Simulation summary

| crystal | system | method | remark | initial-state O 1s binding-energy shift (relative to its element's mean in the defect-free film) [eV] | initial-state O 1s binding-energy shift (relative to the same atom without the defect) [eV] |
|---|---|---|---|---|---|
| a-InGaZnO (In:Ga:Zn = 4:1:1) | O atom (bonded to 2 In and 1 Zn; 2.66 Å from the defect) at an O vacancy (charge 0; the missing O was bonded to 4 In; nearest metals In at 1.8 Å, In at 2.1 Å, In at 2.2 Å, In at 2.8 Å and In at 3.5 Å) | r²SCAN | not checked against measurements; a learned potential made the glass; includes a lasting rearrangement of the glass; with the core hole its sign may differ | -0.04 | 0.15 |
| amorphous InGaO_x (In/Ga = 1/2) | O atom (bonded to 3 Ga; 3.49 Å from the defect) at an O vacancy holding one H (charge +1; as H on metal; the missing O was bonded to 2 In and 2 Ga; nearest metals Ga at 1.9 Å, In at 2.1 Å, In at 2.3 Å, Ga at 2.5 Å and Ga at 3.7 Å) | r²SCAN | not checked against measurements; a learned potential made the glass; the structure isn't a minimum in HSE06; without the cell's charged background, about 0.2 eV higher per unit of positive charge; with the core hole its sign may differ | 0.20 | 0.19 |
| amorphous GaZnO_x (Ga/Zn = 2/1) | O atom (neighbours Ga at 1.89 Å (which has 4 O), Ga at 1.95 Å (5 O), Zn at 2.08 Å (4 O), Ga at 2.09 Å (4 O); 3.67 Å from the defect) at an O vacancy holding two H (charge 0; as two H on metals; the missing O was bonded to 2 Ga and 2 Zn; nearest metals Zn at 1.7 Å, Ga at 2.0 Å, Ga at 2.2 Å, Zn at 2.4 Å and Zn at 3.5 Å) | r²SCAN | not checked against measurements; a learned potential made the glass; with the core hole its sign may differ | 0.40 | 0.54 |
| a-InGaZnO (In:Ga:Zn = 4:2:3) | O atom (bonded to 2 In, 1 Ga and 1 Zn; 2.66 Å from the defect) at an O vacancy with one H 3.4 Å away (charge -1; as H on metal; the missing O was bonded to 1 In, 1 Ga and 2 Zn; the metals nearest to the vacant site are In at 1.4 Å, In at 2.1 Å, In at 2.1 Å, Zn at 3.0 Å and Ga at 3.4 Å) | r²SCAN | not checked against measurements; a learned potential made the glass; metals trap two of the electrons, and in HSE06 such forms are almost never as stable as charge +1; without the cell's charged background, about 0.2 eV higher per unit of positive charge; with the core hole its sign may differ | 0.68 | -0.26 |
| a-InGaZnO (In:Ga:Zn = 1:3:6) | O atom (bonded to 1 In and 3 Zn; 3.42 Å from the defect) at an O vacancy with one H 2.4 Å away (charge -1; as H on metal; the missing O was bonded to 2 In, 1 Ga and 1 Zn; the metals nearest to the vacant site are In at 1.7 Å, Ga at 1.9 Å, Zn at 2.3 Å, In at 2.6 Å and Zn at 3.4 Å) | r²SCAN | not checked against measurements; a learned potential made the glass; it may ionize in a larger cell; metals trap two of the electrons, and in HSE06 such forms are almost never as stable as charge +1; without the cell's charged background, about 0.2 eV higher per unit of positive charge; with the core hole its sign may differ | -0.46 | -0.27 |
| amorphous InGaO_x (In/Ga = 2/1) | O atom (neighbours Ga at 1.88 Å (which has 4 O), In at 2.18 Å (5 O), In at 2.19 Å (6 O), In at 2.22 Å (5 O); 3.11 Å from the defect) at interstitial H (charge -1; as H on metal; nearest metals In at 1.9 Å, In at 2.3 Å, Ga at 3.0 Å, Ga at 3.1 Å and In at 3.2 Å) | r²SCAN | not checked against measurements; a learned potential made the glass; usually not the lowest form at this charge; without the cell's charged background, about 0.2 eV higher per unit of positive charge; with the core hole its sign may differ | 0.47 | -0.43 |
| amorphous InZnO_x (In/Zn = 1/3) | O atom (neighbours Zn at 1.81 Å (which has 3 O), Zn at 1.88 Å (4 O), Zn at 2.06 Å (4 O), Zn at 2.07 Å (4 O); 2.76 Å from the defect) at an O vacancy (charge +2; the missing O was bonded to 1 In and 3 Zn; nearest metals Zn at 2.4 Å, In at 2.4 Å, Zn at 2.5 Å, Zn at 2.7 Å and Zn at 2.9 Å) | r²SCAN | not checked against measurements; a learned potential made the glass; without the cell's charged background, about 0.2 eV higher per unit of positive charge; with the core hole its sign may differ | 0.52 | 0.73 |
| amorphous InZnO_x (In/Zn = 2/1) | O atom (bonded to 4 In; 3.71 Å from the defect) at an O vacancy holding two H (charge +2; as one H on metal and a hydroxyl; the missing O was bonded to 2 In and 2 Zn; nearest metals Zn at 2.2 Å, In at 2.2 Å, Zn at 2.3 Å, In at 2.6 Å and In at 2.9 Å) | r²SCAN | not checked against measurements; a learned potential made the glass; includes a lasting rearrangement of the glass; without the cell's charged background, about 0.2 eV higher per unit of positive charge; with the core hole its sign may differ | 0.45 | 0.11 |